DFT results

With DFT-PBEsol, we obtain for LaCoIn6 intermetallic [P4/mmm] an incompressibility of 69 GPa.
With PET-MAD-S 1.6 (machine-learned potential), we obtain for the hafnium phosphide Hf3P4 [C2/m] a ΔE_f of -1.2 eV atom⁻¹.
With r2SCAN+rVV10, we obtain for Cd3SSnTe3 [P3m1] (+1.6% isotropic strain within the (11-20) plane) (remark: doubtful: the gap is so narrow that the bands may be crossed or inverted) a calculated smallest direct gap of 1.344 eV.
Calculations on KOP2RbSc2 [I4mm] with DFT-HSE06 yield a calculated E_gap of 0.7 eV.
Calculations on the cadmium molybdenum nitride CdMoN2 [P63mc] with vdW-DF3-opt1 yield a calculated E_gap of 0.0 eV.
With SevenNet-0 (machine-learned potential), we obtain for Ir3AgCu4 [Cm] a Hill-averaged shear modulus G_H of 49.43 GPa, a polycrystalline Young's modulus (Hill) of 136.0 GPa, a Poisson's ratio (Voigt–Reuss–Hill average) of 0.375, a polycrystalline longitudinal sound velocity of 4.196 km/s, an aggregate shear-wave velocity V_S of 1.874 km/s and an elastic-constant Debye temperature T_D of 262.2 K.
With DFT-PBEsol, we obtain for MnNiO8Te2 [P-3m1] an atomic volume of 13 Å³ per atom.
With HSEsol, we obtain for AsKMgO4 [I-4] an atomic volume of 17 Å³ per atom.
With DFT-PBEsol, we obtain for FeLu3MnO14Sb3 [R-3m] (remark: not the ground state) an atomic volume of 12 Å³ per atom.
Calculations on Zn2MoO4 [C2/c] with MACE-MPA-0 (machine-learned potential) yield a Hill-averaged shear modulus G_H of 28.28 GPa, a polycrystalline Young's modulus (Hill) of 72.96 GPa, a Poisson's ratio (Voigt–Reuss–Hill average) of 0.290, a polycrystalline longitudinal sound velocity of 4.487 km/s, an aggregate shear-wave velocity V_S of 2.441 km/s and an elastic-constant Debye temperature T_D of 332.2 K.
Calculations on Ti4AlGeC2 [P-6m2] with LAK yield an atomic volume of 14 Å³ per atom.
With AM05, we obtain for BMnPb [P21/m] (AFM ↑↓↑↓) a magnetic moment of 0.0 μB/atom.